crystal & system & method & remark & result \\
\hline
gaseous InMe3(NH3)⁻ & doublet, in loosely held pieces, anion of: amminetrimethylindium & ωB97X-D3(BJ) & the ion is at best metastable & shortest In-C distance 2.233 Å; In-N distance 4.238 Å \\
coherently strained Cu on Au(111) & θ = 3 ML & r2SCAN+rVV10 & - & work function 4.45 eV; shortest distance from the first layer to substrate Au 2.64 Å; Bader charge per atom of the first layer 0.17 e; magnitude of the top layer's Hirshfeld spin moment per atom 0.00 μB; top layer's d-band centre relative to the Fermi level -2.13 eV \\
OSiO_ads → SiO_ads + O_ads on aluminum-terminated Al$_3$Ti(110) & - & optB88-vdW//rev-vdW-DF2 & the same calculation in rev-vdW-DF2 missed its lab check; the surface itself rearranges & activation barrier from the adsorbed reactant 0.33 eV \\
gas-phase reaction SiI3N(CH3)2 → SiI3NCH3 + CH3 & - & PBE0-D3(BJ) & not checked against measurements; a structure keeps a stray imaginary mode & reaction enthalpy at 298 K 347.2 kJ/mol; reaction entropy at 298 K and 1 bar 179 J/(mol K) \\
amorphous SiO2 & one Xe atom, at one cell's lowest site, centred 3.63 Å from the nearest atom of the undisturbed glass, closest contact Xe to O 3.64 Å & r2SCAN+rVV10 & not checked against measurements; a learned potential made the glass & solution energy (from the free gas, negative if bound) -0.38 eV; zero-point correction to the solution energy 0.00 eV \\
freestanding HfO$_2$ membrane with (010) faces and 8 cation layers, derived from the antipolar orthorhombic Pbca polymorph & indexing cell: 10.0 × 5.2 × 5.0 Å, adsorbates: none & r2SCAN+rVV10 & not checked against measurements; the k-mesh can miss a band edge & electron affinity (from the bulk band edge, mean of both faces) 4.38 eV \\
gas-phase dissociation Mg(OMe)2 → Mg(OMe) + OCH3 & - & ωB97M-V//ωB97X-D3(BJ) & not checked against measurements & bond dissociation energy at 0 K 4.06 eV \\
antiparallel bilayer of HfS2 with its upper layer shifted 1/6 of the cell's long diagonal from AbC CbA stacking & sites lettered from the bottom, anions in capitals, AbC AcB is at 1/3 & r2SCAN+rVV10 & not checked against measurements & energy relative to AbC AcB stacking 37.01 meV per unit cell; interlayer spacing between the facing atomic planes 3.368 Å; electrostatic potential step (vacuum above minus below) 8.3 mV \\
hydroxyl-terminated hexagonal La$_2$O$_3$(0001) with a surface OH density of 10.0 nm⁻² & C atom (in CH3O3S; bonded to 3 H and S) of the adsorbed product of the step OH* + MeSO3H → O3SMe* + H2O, θ = 0.83 nm⁻² & PBEsol ΔSCF on r2SCAN+rVV10 geometries & not checked against measurements; one of several forms of this termination; the surface is metastable, as it has a lower form; the product may have lower forms; a little less sure, as it converged slowly & core-level C 1s binding-energy shift (relative to C bonded to 3 H and S in gaseous MeSO3H) -1.96 eV \\
HfBr$_4$/(2×2)-O/Ru(0001) with a quarter monolayer of hcp-site O & molecular adsorbate, areal density 0.99 nm⁻² & r2SCAN+rVV10 & not checked against measurements; partly dissociated, with a bond stretched by over 18%; a bond of the surface opens & adsorption energy (negative if bound) -3.42 eV \\
non-crystalline In-Ga oxide of metal composition In:Ga = 2:1 & In atom (neighbours O at 2.08, 2.12, 2.13, 2.27, 2.34 and 2.38 Å; H at 2.12 Å; nearest metal Ga at 3.07 Å; 2.12 Å from the defect) at interstitial H (charge 0; as H on metal; nearest metals In at 2.1 Å, Ga at 2.7 Å, In at 2.8 Å, In at 3.2 Å and Ga at 3.2 Å) & DFT (r2SCAN) & a learned potential made the glass; the structure isn't a minimum in HSE06; this form is never the stable one in HSE06 & net s spin on the atom (in its PAW sphere) -0.007 electrons; net p spin on the atom (in its PAW sphere) 0.001 electrons; net d spin on the atom (in its PAW sphere) 0.010 electrons \\
the gas-phase dissociative electron attachment e⁻ + CH2Cl2 → CHCl2 + H⁻ & - & B2GP-PLYP-D3(BJ)//ωB97X-D3(BJ) & not checked against measurements & thermochemical threshold energy at 0 K 3.46 eV \\
Mn at the Σ5 (310)[001] symmetric tilt grain boundary in fcc Cu & substituting for Cu, 2.47 solute atoms per nm² & r2SCAN + Landauer transport & this method missed its lab check on pure metals' clean boundaries; the functionals differ widely on the added resistance; what a magnetic solute adds depends strongly on the functional; may not be converged & specific resistance added to the clean boundary's 0.027 fΩ m²; specific resistance 0.180 fΩ m²; mean electron reflection probability 17.1 %; Landauer conductance per area 0.9480 ×10¹⁵ S/m² \\
the aqueous cleavage of the Ta-N bond of TaO(OH)2-NHTaO(OH)2 (a cluster model of the oxidised surface of a nitride of Ta) by water & 3 further explicit waters, in pure water, hydrolysis & ωB97M-V/SMD//B3LYP-D4 & this method missed its lab check; includes the metal's uptake of water; the metal may hold too few waters; forms with a further bridge, which can be much lower, were left out & electronic energy of the reactant complex relative to the separated reactants -179.8 kJ/mol; electronic energy of the transition state relative to the separated reactants (Ta-N breaks) -129.9 kJ/mol; electronic energy of the product complex relative to the separated reactants -200.1 kJ/mol \\
amorphous InGaZnO4 & H atom (neighbours Ga at 1.60 Å (which has 3 O), Zn at 2.01 Å (4 O); nearest O at 2.53 and 2.63 Å) at interstitial H (charge -1; as H on metal; nearest metals Ga at 1.6 Å, Zn at 2.0 Å, Ga at 2.8 Å, In at 3.0 Å and Ga at 3.3 Å) & DFT (r2SCAN) & such values missed their lab check, which had only other elements; a learned potential made the glass; usually not the lowest form at this charge; includes a lasting rearrangement of the glass & quadrupole coupling C_Q of ²H 0.070 MHz; field-gradient asymmetry η 0.14 \\
one Hf atom on free-standing monolayer h-BN with a 21.8° tilt boundary of pentagons and heptagons, with B-B bonds & where it lands from above & r2SCAN+rVV10 & - & Bader charge of Hf 1.26 e; Hirshfeld moment of Hf 0.40 μB; net spin moment 0 μB; shortest Hf-N distance 2.00 Å; shortest Hf-B distance 2.18 Å \\
otherwise H-covered Si(001)-(2×1) with an in-plane strain of −1.5% & reaction Cl* + H* → HCl(g) (recombinative desorption) at the two atoms of one dimer (Si-Cl and Si-H), cell cross-section 2.29 nm² parallel to the surface & transition-state theory on RPBE//r2SCAN+rVV10 & r2SCAN+rVV10 missed its lab check on barriers; the products lie above the transition state; the saddle may be that of another motion & log10 of the rate constant of crossing the barrier in s⁻¹ (400 °C) -4.1; log10 of the rate constant of crossing the barrier in s⁻¹ (600 °C) 0.2; log10 of the rate constant of crossing the barrier in s⁻¹ (800 °C) 3.0; log10 of the rate constant of crossing the barrier in s⁻¹ (1000 °C) 4.8 \\
solid Cu4(hmds)2(C7H16N3)2 (C7H16N3 has SMILES CCN(CC)C(=[N-])N(C)C) & molecular crystal, space group Pc, 2 formula units per primitive cell & rev-vdW-DF2 & - & mean Cu-N bond length 1.872 Å; mean bridged Cu-Cu distance 2.683 Å; shortest intermolecular H-H contact 2.05 Å; shortest intermolecular C-H contact 2.79 Å; shortest intermolecular N-H contact 2.85 Å \\
amorphous In-Ga-Zn oxide (In:Ga:Zn = 2:2:1) & O atom (bonded to 3 In and 1 Zn at 2.08 to 2.47 Å), defect-free, quenched sample 6 & HSE06 on r2SCAN geometries & such values missed their lab check; a learned potential made the glass & quadrupole coupling C_Q of ¹⁷O 4.28 MHz \\
β-Ga2O3 (C2/m) with In on 4.17% of the Ga sites (1.6×10²¹ cm⁻³) & periodic array of neutral dopants, site beside 6 O, at the undoped r2SCAN lattice, site symmetry m, no spin-orbit coupling & TASK on r2SCAN geometries & not checked against measurements & band velocity relative to the undoped band's (corrected for the array's band folding, conduction band, at the level that one electron per dopant would reach) 1; spectral weight kept by the unfolded band (conduction band, at the level that one electron per dopant would reach) 99 %; share of the band on In (conduction band, at the level that one electron per dopant would reach) 2.6 %; share of the band on the replaced atom before doping (conduction band, at the level that one electron per dopant would reach) 2.1 % \\
tetragonal (P42/nmc) Hf0.5Zr0.5O2 with Al on 6.25% of the cation sites and compensating vacancies on 1.56% of the O sites & clamped to the polar phase's (001) plane at -2% biaxial strain, in its own lowest orientation, one quasi-random Hf15Zr15Al2O63 cell & DFT (r2SCAN) & not checked against measurements & shortest edge of the pseudocubic cell 4.929 Å; middle edge of the pseudocubic cell 5.115 Å; longest edge of the pseudocubic cell 5.155 Å \\
gaseous NbI5 & name: niobium pentaiodide & binary-encounter-Bethe (BEB) theory on Hartree-Fock orbitals with an ωB97M-V threshold & not checked against measurements; its ionization threshold is unsure; Hartree-Fock's electronic state may differ from DFT's & electron-impact ionization rate coefficient (Maxwellian electrons, kT = 2 eV) 1.7e-15 m³/s; electron-impact ionization rate coefficient (Maxwellian electrons, kT = 3 eV) 1.2e-14 m³/s; electron-impact ionization rate coefficient (Maxwellian electrons, kT = 5 eV) 6.4e-14 m³/s; electron-impact ionization rate coefficient (Maxwellian electrons, kT = 10 eV) 2.7e-13 m³/s \\
Al at the Σ13 (431) symmetric tilt grain boundary about [$\bar{1}$11] in bcc Mo & 1 solute atom per 1.01 nm² & DFT-PBEsol & only its sign in r2SCAN was checked against measurements & Rice-Wang change in the work of separation per solute atom (negative if embrittling) (solute at its most stable site on either fracture surface) -0.87 eV \\
CF4 adsorbed on bare anatase TiO2(101) & coverage 0.86 per nm², intact & rev-vdW-DF2//r2SCAN+rVV10 & not checked against measurements & adsorption energy (negative if bound) -0.20 eV \\
initially bare diamond(100), with symmetric dimers (2×1), after adsorbing 15.8 O per nm² & removal of one surface atom as CO(g), 1.01 nm² cell & HSE06//r2SCAN+rVV10 & not checked against measurements; a rebuilt layer, which a real surface needn't reach; an upper bound; r2SCAN+rVV10's magnetism here may be an artefact & removal energy (at the easiest site found, with any ligands taken from the surface) 2.88 eV \\
hexagonal BN & As-for-B substitution & r2SCAN+rVV10 with HSE06 band edges & the host's gap may be too narrow & transition level above valence band (+1/0) 0.86 eV; transition level below conduction band (+1/0) 4.65 eV; transition level above valence band (0/-2) 5.12 eV; transition level below conduction band (0/-2) 0.39 eV \\
Si-for-Al substitution at the (10$\bar{1}$0) 180° domain wall of wurtzite-structure AlN & zigzag IDB* wall, defect charge q = +1, A$_{wall}$ = 185 Å² per defect, flat-wall switching path & PBEsol on r2SCAN+rVV10 geometries & not checked against measurements; uncorrected for its images' field, which can attract the wall & barrier for the wall to step through the defect (easier direction) 5.648 eV; barrier for the wall to step through the defect (harder direction) 5.785 eV; highest overall climb for the wall to pass the defect (easier direction) 5.691 eV; highest overall climb for the wall to pass the defect (harder direction) 5.785 eV \\
non-crystalline In-Zn oxide of metal composition In:Zn = 1:1 & mean spectrum of 32 random O atoms, non-defective, convolved with a 1 eV broadening function, energies calibrated using the peak observed for ZnO & r2SCAN with a full core hole & such values missed their lab check; a learned potential made the glass & onset of the O K-edge absorption (where the cross-section reaches 0.25 Mb) 531.54 eV; centroid of the O K-edge absorption (over 528 to 548 eV) 538.29 eV; peak energy of the O K-edge absorption (1st of 2 peaks) 533.6 eV; peak energy of the O K-edge absorption (2nd of 2 peaks) 537.4 eV \\
amorphous Ga-Zn oxide (Ga:Zn = 1:2) & Zn atom (neighbours O at 1.89, 1.95 and 1.96 Å; nearest metal Ga at 2.94 Å; 3.89 Å from the defect) at an O vacancy (charge +1; the missing O was bonded to 1 Ga and 3 Zn; nearest metals Ga at 1.9 Å, Zn at 2.2 Å, Zn at 2.3 Å, Zn at 2.5 Å and Zn at 3.5 Å) & HSE06 on r2SCAN geometries & a learned potential made the glass; it may ionize in a larger cell; this form is never the stable one in HSE06 & net s spin on the atom (in its PAW sphere) 0.006 electrons; net p spin on the atom (in its PAW sphere) 0.002 electrons; net d spin on the atom (in its PAW sphere) 0.000 electrons \\
Zr(OH)⁻ formation by electron attachment to gas-phase ZrCl(OH) with loss of a neutral chlorine atom & - & B2GP-PLYP-D3(BJ)//ωB97X-D3(BJ) & not checked against measurements; a ground state's spin is unsure; spin-contaminated & thermochemical threshold energy at 0 K 4.87 eV \\
the reaction AlH2F* → AlHF* + H* on Al/Ni-terminated NiAl(110) & - & r2SCAN+rVV10//rev-vdW-DF2 & this method puts whole depositions too far uphill & reaction energy (each species adsorbed separately) -0.22 eV \\
4H-SiC(0001), with one F on each top Si atom & etch step (*C)3SiF + HF(g) → (*C)2SiF2 + *CH (HF breaking the Si-C back bond), 0.98 nm² cell & HSE06-D3(BJ)//r2SCAN+rVV10 & not checked against measurements; on the hexagonally stacked one of this polytype's two terraces & adsorption energy before reaction (negative if bound) -0.08 eV; reaction energy (from the separated reactants to the product) 1.38 eV \\